DFT results

At the r²SCAN level, interstitial H in amorphous Ga-Zn oxide (Ga:Zn = 1:5) (charge +1, as a hydroxyl whose O is bonded to Zn at 2.02 Å, Zn at 2.06 Å, Zn at 2.06 Å, with the next O 2.21 Å from H) (remark: a learned potential made the glass; this method's wavenumbers just missed their lab check) shows a harmonic O-H stretch wavenumber of 3567 cm-1, a O-H bond length of 0.975 Å and a Bader charge of H of 0.58 e.
According to dielectric-dependent range-separated hybrid r²SCAN, an adatom of Au on free-standing puckered monolayer SnS has a highest stable charge of 1 e and a lowest stable charge of -1 e.
At the r²SCAN + T-matrix and Boltzmann transport level, an aluminum dopant on a gallium site (AlGa) in α-Ga₂O₃ (neutral defects, 1 × 10²⁰ cm⁻³, directionally averaged) (remark: this method missed its lab check) shows a lattice thermal conductivity at 200 K of 27.0 W/(m K), a lattice thermal conductivity at 400 K of 11.5 W/(m K) and a lattice thermal conductivity at 600 K of 7.43 W/(m K).
At the r²SCAN-D4//ωB97X-D3(BJ) level, the gas-phase dissociation SnCl3(acac) → SnCl2(acac) + Cl (acac: acetylacetonato) (remark: not checked against measurements) shows a bond dissociation energy at 0 K of 3.43 eV.
At the r²SCAN level, a regular C-C bond with added H near the interface of SiO2 on the polar faces of 4H-SiC (model 4) (at a depth of 1.1 Å in 4H-SiC, measured from interface 1 between its Si face (0001) and SiO₂) (remark: one site in one model; the passivant doesn't stay bonded at the defect; not checked against measurements) shows a binding energy (positive if bound) relative to interstitial H 7.2 Å into the 4H-SiC (Fermi level at the VBM of 4H-SiC) of 1.43 eV.
At the r²SCAN+rVV10 + SOC level, Co on W's site beside an adatom of H in free-standing monolayer 2H-WS2 (remark: such values missed their lab check) shows a transition level above valence band (+1/0) of 0.12 eV, a transition level below conduction band (+1/0) of 1.59 eV, a transition level relative to the vacuum level (+1/0) of -5.61 eV, a transition level above valence band (0/-1) of 1.16 eV, a transition level below conduction band (0/-1) of 0.55 eV and a transition level relative to the vacuum level (0/-1) of -4.56 eV.
At the RPBE//rev-vdW-DF2 level, the decomposition of surface-bound C₂H₅ to surface-bound CH₃ and CH₂ on silicon-terminated Mo₃Si(110) (remark: not checked against measurements) shows a reaction energy (each species adsorbed separately) of 0.38 eV.
According to B2GP-PLYP-D3(BJ)//ωB97X-D3(BJ), RuF₂(OH)(g) dissociating to RuF₂(g) and OH(g) (remark: not checked against measurements) has a bond dissociation energy at 0 K of 2.40 eV.
At the LAK on r²SCAN geometries level, an In atom (bonded to 5 O; 3.92 Å from the defect) at interstitial H (charge -1; as a hydroxyl; nearest metals Zn at 2.3 Å, Zn at 2.4 Å, In at 2.5 Å, Zn at 2.8 Å and Zn at 3.1 Å) in non-crystalline In–Ga–Zn oxide with [In]:[Ga]:[Zn] = 1:1:2 (remark: such values missed their lab check, which had only other elements; a learned potential made the glass; metals trap two of the electrons, and in HSE06 such forms are almost never as stable as charge +1; the sign means little, as η is near 1) shows a quadrupole coupling C_Q of ¹¹⁵In of 210 MHz.
At the r²SCAN+rVV10 level, the reaction [S]* + SiH(NMe2)3 → NMe2* + [S]SiH(NMe2)2* (SiH(NMe2)3 = tris(dimethylamino)silane) at a full inhibitor layer of butanethiol (bound by BuSH → C4H9* + S* + ½ H2; 2.7 per nm²) on clean W(110) (simulation cell cross-section 1.48 nm²) (remark: an unconfirmed saddle) shows a Bader charge of the reacting W atom at the transition state of 0.46 e, a Bader charge of the reacting S atom at the transition state of -1.00 e, a Bader charge of the reacting Si atom at the transition state of 2.70 e and a Bader charge of the reacting N atom at the transition state of -1.14 e.
According to HSE06-D3(BJ)//r²SCAN+rVV10, the reaction BH3(g) → BH2* + H* (dissociative adsorption) at the two atoms of one dimer (bare Si and bare Si) on clean Si(001)-2×1, strained by −3.0% in its plane (2.22 nm² cell) (remark: r2SCAN+rVV10 missed its lab check on barriers) has an activation barrier (from the adsorbed state) of 0.08 eV, a transition-state energy (relative to the separated reactants) of -1.99 eV and a reverse barrier of 0.03 eV.
At the scalar-relativistic r²SCAN level, an isolated pair of neutral Cr and Ta atoms (lowest electronic state found, classical scattering by the repulsive part of the potential, by centre-of-mass energy) (remark: not checked against measurements) shows a momentum-transfer cross section (at 100 eV) of 3.79 Å², a momentum-transfer cross section (at 300 eV) of 2.53 Å², a momentum-transfer cross section (at 1000 eV) of 1.49 Å² and a momentum-transfer cross section (at 3000 eV) of 0.817 Å².
According to r²SCAN with HSE06 band edges, a beryllium dopant on a zirconium site (BeZr) in polar orthorhombic ZrO₂ has a zero phonon line (electron capture at charge 0) of 3.57 eV, a relaxation energy (electron capture at charge 0) of 3.39 eV, a mean phonon energy (electron capture at charge 0) of 26 meV, a lower bound on the Huang Rhys factor (electron capture at charge 0) of 130.7 and a classical barrier to nonradiative capture (electron capture at charge 0) of 0.00 eV.
At the r²SCAN level, oxygen interstitial defect in amorphous In-Ga-Zn oxide of metal composition In:Ga:Zn = 10:1:1 (where, in charge state 0, a peroxide bond joins an O lying 2.28 and 2.28 Å from two In atoms to an O lying 1.92 Å from Ga and 2.23 and 2.60 Å from two In atoms) (remark: a learned potential made the glass; not checked against measurements, and a related check on crystals missed; a single hole may be bound too weakly; one site in one model; includes a lasting rearrangement of the glass) shows a transition level below conduction band (0/-1) of 0.28 eV, a transition level below conduction band (-1/-2) of 0.66 eV, a transition level above valence band (0/-1) of 0.76 eV and a transition level above valence band (-1/-2) of 0.38 eV.
According to harmonic transition-state theory on rev-vdW-DF2, the reaction NiH(tmeda)Cl* → Ni(tmeda)Cl* + H* on Al/Ni-terminated NiAl(110) (tmeda: tetramethylethylenediamine) (remark: this method missed its lab check on barriers; further bonds break past the saddle) has a log10 of the forward rate constant in s⁻¹ (200 °C) of 8.5, a log10 of the forward rate constant in s⁻¹ (300 °C) of 9.4, a log10 of the forward rate constant in s⁻¹ (400 °C) of 10.0 and a log10 of the backward rate constant in s⁻¹ (300 °C, per site at unit coverages) of 10.5.
According to r²SCAN, a manganese dopant on a hafnium site (MnHf) in ordered Hf₀.₅Zr₀.₅O₂ (Pc) (N↑ − N↓ equivalent to 3 μB at q = 0 and 4 μB at q = -1) (remark: such values missed their lab check) has an emission width at 0 K (electron capture at charge 0) of 0.61 eV.